DFT results

crystal & symmetry & system & method & remark & result \\
\hline
bare CoSi2(111), ending in a Si-Co-Si trilayer & - & ordered monolayer of the carboxylic acid C19H38O2 (R-COOH → RCOO* + ½ H2, R = octadecyl), 4.1 molecules per nm², 2 per cell & r²SCAN+rVV10 on rev-vdW-DF2 geometries & not checked against measurements & grafting energy per molecule from the vapour onto the ungrafted surface (favourable when negative) -2.89 eV; bare-surface work function Φ_0 5.34 eV \\
amorphous In-Ga-Zn-O (In:Ga:Zn = 5:1:3) & - & Zn atom (bonded to 4 O; 3.49 Å from the defect) at an O vacancy holding one H (charge +1; as H on metal; the missing O was bonded to 1 In, 1 Ga and 1 Zn; nearest metals Ga at 1.7 Å, Zn at 1.8 Å, In at 2.3 Å, Zn at 3.4 Å and In at 3.5 Å) & r²SCAN & not checked against measurements; a learned potential made the glass; without the cell's charged background, about 0.2 eV higher per unit of positive charge; with the core hole its sign may differ & initial-state chemical shift of the Zn 1s binding energy from its mean in the defect-free film 0.40 eV; initial-state chemical shift of the Zn 1s XPS binding energy from the same atom's defect-free value 0.01 eV \\
GaAs (F-43m) with Al on 3.12% of the Ga sites (6.9×10²⁰ cm⁻³) & - & periodic array of neutral dopants, at the undoped r2SCAN lattice, no spin-orbit coupling & HSE06 on r²SCAN geometries & not checked against measurements & CB velocity ratio (doped/undoped, corrected for zone folding, at the E_F expected for 1 e⁻ per dopant) 0.99; spectral weight of the unfolded conduction band at the level corresponding to one electron per dopant 99 %; Al contribution to the conduction band at the energy reached by filling it with one electron per dopant 0.8 %; contribution of the replaced host atom to the conduction band before doping, at the Fermi level for one electron per dopant 1.9 % \\
bare TiN (100) substrate & - & F atom (bonded to Ta, and to Ti of the surface; one of 4 alike) of intact adsorbed TaF5, surface coverage 0.86 nm⁻² & r²SCAN on r²SCAN+rVV10 geometries & - & ground-state partial charge on F from Bader analysis -0.72 e; Bader atomic charge q(F) in the core-hole final state, hole charge counted -0.03 e; adsorbate's uptake of Bader electrons in response to core ionisation (overstates the charge transfer) 0.62 \\
isolated Co adatom on Al(110) & - & - & transition-state theory on PBEsol with r²SCAN+rVV10's prefactor & the same calculation in r2SCAN+rVV10 missed its lab check on barriers; the adatom is metastable, as it's lower once it enters or rearranges the surface & single-path hopping rate in the most favourable direction at 25 °C 1.6 s⁻¹; single-path hopping rate in the most favourable direction at 100 °C 550 s⁻¹; single-path hopping rate in the most favourable direction at 250 °C 420000 s⁻¹; single-path hopping rate in the most favourable direction at 400 °C 1.7e+07 s⁻¹ \\
interface-adjacent O vacancy for o-HfO2(100) on a-SiO2 & - & 4.6 Å from interface 2 in a-SiO2, coordinated by 2 Si & HSE06 & one site in one model; shallow levels aren't counted & stable charge state (E_F at VBM of orthorhombic HfO2) 2 e; stable charge state with the Fermi level at the CBM of orthorhombic HfO2 0.00 e \\
monoclinic HfO2 & P21/c & Si on Hf's site next to W on Hf's site, charge 0, spin 1, about C1 symmetry, nucleus: O with 1 W at 2.05 Å and 2 Hf at 2.07 to 2.13 Å, 2.05 Å from the atom with the most spin & HSE06 & - & a_iso(¹⁷O) 2.40 MHz; uniaxial hyperfine constant b of the oxygen-17 nucleus (A∥ = a + 2b) 2.20 MHz; ¹⁷O nuclear quadrupole coupling e²Qq/h -2.89 MHz; η_Q 0.49; Voronoi spin population of the atom 0.058 electrons; s-projected spin magnetization within the atom's PAW sphere -0.001 electrons \\
uncoated GaN(10-10) substrate & - & ordered monolayer of the thiol C12H10S (R-SH → RS* + H*, R = biphenyl-4-yl, H* on a surface anion), Γ = 2.43 molecules nm⁻², 2/cell & rev-vdW-DF2 & this kind of calculation missed its lab check; such changes were mostly too negative & coating-induced work function change Δφ from the vacuum level shift under flat-band conditions -0.77 eV \\
bare anatase TiO2(001) surface & - & etch step CF4(g) → CF3 (on 1 O and 1 Ti) + F (on 1 Ti), with the surface's Ti-O parted (CF4 breaking its C-F bond), cell area 1.28 nm² & ωB97M-V//r²SCAN+rVV10 & not checked against measurements; a higher saddle may lie on the way; the saddle covers only a later part of the step; the saddle covers only part of the step; the surface is metastable, as it has a lower form & reverse activation energy 4.24 eV \\
a bilayer of PtSSe (S-Pt-Se from the bottom) on PtSSe (Se-Pt-S from the bottom) sliding from AcB CaB to AcB AbC stacking & - & sites lettered from the bottom, anions in capitals & optB86b-vdW & not checked against measurements & fixed lattice constant (a = a_monolayer) 3.625 Å; electrostatic potential step change (top − bottom, in vacuum) 195.0 mV; reversible 2D polarisation P_⊥ (half the absolute change in perpendicular dipole moment per unit area) 0.863 pC/m; monolayer 2D elastic constant C11 77.1 N/m; monolayer 2D elastic constant C12 21.2 N/m \\
Si(001)-(2×1) with SB steps having rebonded edges and H passivation away from the reaction site & - & reaction SiCl4(g) → SiCl3* + Cl* (dissociative adsorption) at two neighbouring rebonded atoms at a step's foot (bare Si and bare Si), surface supercell of 4.73 nm² & rev-vdW-DF2//r²SCAN+rVV10 & not checked against measurements & pre-reaction adsorption energy, negative when bound -0.40 eV; ΔE_rxn from the separated reactants to the product -2.76 eV \\
capacitor at V = 0 (film: wurtzite Al0.67Sc0.33N (0001), both electrodes: TiN (111) with Ti termination) & - & 8 cation planes thick, ordered alloy with zigzag chains of the rarer cation, rock-salt TiN strained to fit the film, single domain, with 1/3 O added for each outermost cation at its top interface & PBEsol on r²SCAN+rVV10 geometries & not checked against measurements; the electrode is strained by up to 5.6%; an interface reacted & excess energy of the P↑ state over the P↓ state -0.42 J/m^2 \\
amorphous In-Zn oxide (In:Zn = 1:1) & - & O atom (bonded to 2 In and 2 Zn; 2.68 Å from the defect) at interstitial H (charge -1; as a hydroxyl; nearest metals Zn at 2.3 Å, In at 2.5 Å, Zn at 2.5 Å, Zn at 2.7 Å and In at 3.0 Å) & LAK on r²SCAN geometries & such values missed their lab check; a learned potential made the glass; it may ionize in a larger cell; metals trap two of the electrons, and in HSE06 such forms are almost never as stable as charge +1; includes a lasting rearrangement of the glass & ¹⁷O C_Q 2.29 MHz \\
wurtzite-structure ZnO with 25% of its cation sites occupied by Ca & - & (0001) film, -2% epitaxial strain, one Zn36Ca12O48 SQS supercell & r²SCAN+rVV10 & - & cell volume normalized per cation site 25.28 Å³; lattice constant ratio (c/a) 1.620; internal parameter u averaged over the cell 0.3799; average in-plane normal stress, (σ_1 + σ_2)/2, tension positive -2.7 GPa \\
hydroxylated rutile-phase SnO2(110) bearing 4.7 terminal and 4.7 bridging OH groups per nm² & - & reaction O-Sn(iPr)(NMe2)2* + H2O → O-Sn(iPr)(NMe2)(OH)* + HNMe2 (co-reactant's ligand exchange; following O-H* + Sn(iPr)(NMe2)3 → O-Sn(iPr)(NMe2)2* + HNMe2; the grafted Sn is bonded to one O of the surface), surface supercell of 1.29 nm² & RPBE//r²SCAN+rVV10 & r2SCAN+rVV10 missed its lab check on barriers; a lower path may exist; sensitive to the slab's thickness & E_a from the adsorbed state 0.59 eV; ΔE‡ measured from the infinitely separated reactants 0.33 eV \\
surface reaction CH3CH2I* → C2H5* + I* on the (111) face of iridium at an initial methylcyclopentadienyl (MeCp) coverage of 1.9 nm⁻² & - & A = 1.61 nm² & harmonic transition-state theory on RPBE//rev-vdW-DF2 & further bonds break past the saddle; the reactant is unbound in this method, so this means little & base-10 logarithm of the forward reaction rate constant in s⁻¹ at 200 °C 7.5; base-10 logarithm of the forward reaction rate constant in s⁻¹ at 300 °C 8.5; base-10 logarithm of the forward reaction rate constant in s⁻¹ at 400 °C 9.1 \\
beta-Ga2O3 & C2/m & Li on Ga's site next to Zr on Ga's site, in its lowest form at each charge & DD-r²SCAN & its two charges lie on unlike sites or axes; not checked against measurements & (+/0) thermodynamic transition level above the valence band edge 1.60 eV; d(E_T − E_V)/dp, +1/0 level -14 meV/GPa; pressure derivative of the (+1/0) level depth below the conduction-band minimum 59 meV/GPa \\
Ga-Zn-O in the amorphous phase (Ga:Zn at. ratio 1:2) & - & O atom (bonded to 2 Ga and 1 Zn at 1.80 to 1.98 Å), quenched sample no. 3, free of defects & LAK on r²SCAN geometries & such values missed their lab check; a learned potential made the glass & ¹⁷O C_Q 3.98 MHz \\
alpha-Al2O3 & R-3c & interstitial Ta, net spin 1 μB at charge +4 and 0 μB at charge +3 & r²SCAN & the same atoms are lower as another defect; an unsure charge correction; one vibration describes it poorly; such barriers missed their lab check, and real ones can be far lower & classical thermal barrier for electron capture from the 1D configuration-coordinate model, starting charge state +4 1.34 eV; non-radiative electron-capture barrier by Marcus theory, starting from charge state +4 0.77 eV; classical hole-capture energy barrier from the crossing of the configuration-coordinate curves, initial charge +3 0.82 eV; Marcus barrier for hole capture in charge state +3 0.13 eV \\
wurtzite-structure ZnO with 8.33% of its cation sites occupied by Be & - & (0001) layer, -3% biaxial strain, one quasi-random Zn44Be4O48 structure, lowest polarization-inversion path found with no constraint on the path, 48 formula units & r²SCAN+rVV10 & - & transition-state cell volume normalised by the number of cation sites 22.23 Å³; c/a (TS) 1.752; theoretical bandgap (at the transition state) 1.40 eV \\
amorphous In-Zn oxide (In:Zn = 1:5) & - & O atom (bonded to 1 In and 3 Zn; 2.80 Å from the defect) at an O vacancy (charge +2; the missing O was bonded to 3 In and 1 Zn; nearest metals In at 2.3 Å, In at 2.4 Å, In at 2.7 Å, Zn at 2.8 Å and Zn at 3.2 Å) & r²SCAN & such values missed their lab check; a learned potential made the glass & ¹⁷O C_Q 4.48 MHz; asymmetry parameter η of the electric field gradient tensor 0.28 \\
the gas-phase dissociative ionization e⁻ + ScCp2Br → ScCpBr⁺ + Cp + 2 e⁻ & - & - & B2GP-PLYP-D3(BJ)//ωB97X-D3(BJ) & not checked against measurements & thermodynamic threshold (T = 0 K) 10.40 eV \\
a-HfO2/a-Al2O3 stack & - & O atom (bonded to 1 H at 1.02 Å and 2 Al at 1.77 to 1.83 Å; bonded to the added H; 4.1 Å into the amorphous Al2O3 from the interface) at interstitial H (charge +1; 4.9 Å into the amorphous Al2O3 from the interface) in a stack & HSE06 ΔSCF & atoms' shifts narrowly missed their lab check; one small model of the interface & ΔBE(O 1s) vs. the interior mean of defect-free amorphous Al2O3 1.63 eV \\
Nb4N3 & I4/mmm & niobium-site nickel (NiNb), lowest-energy inequivalent site, rich limits bounded by the elemental phases or spontaneous vacancy formation, competing compounds not considered & RPBE on r²SCAN geometries & not checked against measurements & dissolution energy of Ni from bulk Ni (Nb-rich) 2.28 eV; dissolution energy of Ni from bulk Ni (N-rich) 0.91 eV \\
gaseous Co(C2Me2)(CO)2 & - & name: (2-butyne)dicarbonylcobalt & ωB97M-V//ωB97X-D3(BJ) & not checked against measurements & AEA 1.21 eV \\
the transition state for diffusion of S into the Ti(0001) surface & - & 1.9 S atoms/nm², between its most stable site on the surface and that up to 2.15 Å deep & rev-vdW-DF2 & magnetic, but relaxed without spin; a whole plane shifted sideways, so it may depend on the slab's size; rough, as the saddle is mainly a motion of other atoms & smaller of the two sulfur normal-mode frequencies transverse to the reaction path with the host immobilized 272 cm^-1; higher frequency of the two S modes orthogonal to the reaction coordinate in a rigid host 361 cm^-1 \\
substitutional H on an O site in amorphous indium germanium oxide (In/Ge = 5/1) & - & q = -1, d(H–In) = 1.81, 2.08, 2.26 Å, shortest d(H–O) = 2.32 Å & r²SCAN & a learned potential made the glass; this method's wavenumbers just missed their lab check & frequency of the highest harmonic H mode 1539 cm^-1; net Bader charge of H -0.50 e \\
wurtzite AlN & P63mc & C on N's site next to Li on Al's site, charge 0, spin 1/2, about Cs symmetry, nucleus: Al with 3 N at 1.84 to 2.01 Å, 1 C at 1.90 Å and 2 Al at 2.53 Å, 1.9 Å from the atom with the most spin & r²SCAN on HSE06 geometries & this charge is never the stable one & e²qQ/h of ²⁷Al 17.0 MHz; Voronoi spin population of the atom 0.002 electrons \\
amorphous In-Ga-Zn oxide (In:Ga:Zn = 1:2:1) & - & O atom (bonded to 1 In and 2 Ga; 2.95 Å from the defect) at an O vacancy (charge +2; the missing O was bonded to 2 Ga and 1 Zn; nearest metals Ga at 2.5 Å, Zn at 2.7 Å, Ga at 2.7 Å, Ga at 2.9 Å and Ga at 3.1 Å) & r²SCAN & such values missed their lab check; a learned potential made the glass & ¹⁷O C_Q 4.62 MHz; asymmetry parameter η of the electric field gradient tensor 0.78 \\
clean, distorted cubic TaN(100) surface & - & N atom (bonded to O, and to Ta of the surface) of intact adsorbed NO, surface coverage 0.65 nm⁻² & RPBE ΔSCF on r²SCAN+rVV10 geometries & not checked against measurements; the thin slab distorts; the surface is metastable, as it has a lower form; the slab is probably too thin, so it may be 0.4 eV off; a bond of the surface opens & N 1s BE shift from N with 3 bonded H neighbors in NH3 vapor (WF of the adsorbate-free surface added) -4.74 eV \\
rhenium (Re) & P6_3/mmc & carbon interstitial migration, direction of maximum diffusivity, lying in (001), in 1 bar CH4 + 1 bar H2, extrapolated from the dilute limit ignoring compound formation & PBEsol + harmonic transition-state theory on rescaled r²SCAN geometries and vibrations & the same calculation in r2SCAN missed its lab check on diffusivities & log₁₀[Φ/(atoms m⁻¹ s⁻¹)] at 100 °C -21.9; log₁₀[Φ/(atoms m⁻¹ s⁻¹)] at 400 °C 0.4 \\
Ruddlesden-Popper Sr4Ti3O10 with 4 Ba for Sr in 2 formula units & - & lowest arrangement found, stress-free, space group Fmm2 & HSE06 on r²SCAN+rVV10 geometries & not checked against measurements & theoretical bandgap 3.41 eV \\